First-principles data

[r2SCAN] orthorhombic In5Sb3S3 (space group Pmm2): calculated band gap = 0.2 eV
[r2SCAN] monoclinic HfTa2W8 (space group C2/m), -0.75% uniaxial strain along [001]: calculated band gap = 0.0 eV
[HSE12] rhombohedral C5N4 (space group R3c), +1% biaxial strain in the (11-20) plane: calculated band gap = 8.2 eV
[HSE06] monoclinic Y4N2STe2 (space group C2/m), +1.6% uniaxial strain along [001]: calculated band gap = 1.6 eV